First-principles data

substitutional beryllium on an nickel site in a-Ni55W45, average over sites; r2SCAN meta-GGA (remark: not checked against measurements; a learned potential made the glass); substitution energy relative to bulk Be and bulk Ni: -0.31 eV
cubic Co in Fm-3m, cubic, pair of carbon and oxygen interstitials, 108-site cell, pair separation 4.31 Å, no common host neighbours, C with 6 and O with 6 Co neighbours; r2SCAN meta-GGA (remark: not checked against measurements; r2SCAN overstates cobalt's moment); Eb (positive if bound): 0.022 eV
hexagonal TiRuP (titanium ruthenium phosphide) in P-62m, hexagonal; RPBE + Boltzmann transport (remark: the same calculation in r2SCAN missed its lab check; the phonons aren't converged; the lattice has imaginary phonons at 295 K in one or more functionals; the mean free path is too short for Boltzmann transport to be reliable); a-axis electron mean free path at 295 K, ρλ/ρph: 0.362 nm; electron mean free path λ along c at 295 K, from the ρλ product and the phonon-limited resistivity: 0.370 nm; current-weighted average electronic mean free path in the a direction at 295 K: 0.476 nm; c-axis electron mean free path at 295 K (current-weighted average): 0.471 nm
the reaction CH3CH2OH* → CH2CH2OH* + H* on Ru(0001) precovered with 0.6 cymene per nm², 1.59 nm² cell, cymene: p-cymene; rev-vdW-DF2; C–H distance in the transition state, breaking bond: 1.51 angstrom; magnitude of the imaginary vibrational wavenumber at the saddle point, slab kept rigid: 956 cm-1; Bader charge on the adsorbate in the transition state (net): -0.16 e; ZPE(TS) − ZPE(reactant state): -0.15 eV
the first transition state in the aqueous cleavage of the Si-Si bond of Si(SiH3)(OH)2-SiH3 (a cluster model of silicon) by HF2⁻, 4 further explicit waters, etchant at 1 mol/L, associative path; at this point: Si-F forms and H transfer; ωB97M-V/SMD//B3LYP-D4; Si–Si(leaving group) Wiberg bond index: 0.92; central Si atomic charge (IAO): 1.10 e; IAO charge q(Si) of the leaving atom: 0.33 e; Si-F Wiberg bond order (forming bond): 0.17
polar orthorhombic ZrO2 (space group Pca2_1) with 6.25% of the cations replaced by La and 6.25% by Ta, (001) thin film, in-plane biaxial strain -2%, one Zr28La2Ta2O64 quasirandom supercell, homogeneous ferroelectric switching along the polar/spacer layer-exchange path; DFT-LDA (remark: the same calculation in r2SCAN+rVV10 missed its lab check; real films switch at far lower fields); forward intrinsic coercive field (maximum-slope estimate from the switching path): 7.0 MV/cm; theoretical intrinsic coercivity from the steepest slope of the polarization-reversal path, backward: 8.1 MV/cm
amorphous In-Ga-Zn oxide (In:Ga:Zn = 1:1:2), O atom (bonded to 1 In, 1 Ga and 2 Zn; 3.30 Å from the defect) at an O vacancy (charge 0; the missing O was bonded to 1 Ga and 3 Zn; nearest metals Ga at 1.4 Å, Zn at 1.7 Å, Zn at 1.7 Å, Zn at 2.3 Å and Zn at 3.3 Å); HSE06 on r²SCAN geometries (remark: such values missed their lab check; a learned potential made the glass); ¹⁷O quadrupolar coupling constant C_Q: 2.97 MHz
Ga2O3 with an amorphous structure, Ga atom (with a share of the trapped electrons; neighbours O at 1.87, 1.88 and 1.91 Å; nearest metal Ga at 2.40 Å; 3.31 Å from the defect) at interstitial H (charge -1; as a hydroxyl; nearest metals Ga at 2.3 Å, Ga at 2.3 Å, Ga at 2.4 Å, Ga at 2.5 Å and Ga at 2.9 Å); HSE06 ΔSCF on r²SCAN geometries (remark: not checked against measurements; a learned potential made the glass; metals trap two of the electrons; includes a lasting rearrangement of the glass; without the cell's charged background, about 0.2 eV higher per unit of positive charge); Ga 2p BE shift vs. mean Ga BE of the defect-free film: -0.58 eV
complex of H with a Ge dangling bond (three Ge neighbors) in the vicinity of the Ge(001)/SiO2 interface, in the germanium, 1.0 Å away from interface 2; r2SCAN meta-GGA (remark: one site in one model; shallow levels aren't counted; a lower structure may be missing); single stable charge state over the full range of EF in the Ge gap: 0.00 e
N interstitial near the amorphous Al2O3/amorphous InGa3Zn2O8 interface, 0.7 Å into the amorphous InGa3Zn2O8 from interface 2, bonded to 1 In + 2 O at charge +3, bonded to 1 Ga + 1 O + 2 Zn at charge -1; HISS (remark: one site in one model; shallow levels aren't counted; includes a wider rearrangement of the stack; a more oxidized form may be more stable); stable charge state at the VBM of amorphous InGa3Zn2O8: 3 e; thermodynamically stable charge state for EF at the a-InGa3Zn2O8 CBM: 0.00 e
zircon-type HfSiO4, Ti_Hf, total spin moment of 1 μB in the -1 charge state and 2 μB in the -2 charge state; DD-r²SCAN; mass-weighted atomic displacement between the relaxed -1 and -2 charge states: 2.20 amu^½ Å; largest atomic displacement between the -1 and -2 charge states: 0.27 angstrom
m-HfO2, Lu_Hf, charge 0, spin 1/2, about C1 symmetry, nucleus: Hf with 7 O at 2.04 to 2.22 Å, 2.21 Å from the atom with the most spin; HSE06 hybrid DFT (remark: a lower, rearranged state exists; the isotropic part lacks core polarization); hafnium-177 hyperfine interaction tensor eigenvalue closest to zero: -13.6 MHz; hafnium-177 hyperfine interaction tensor eigenvalue with the middle absolute value: -14.5 MHz; principal component of A(¹⁷⁷Hf) with the largest absolute value: -16.1 MHz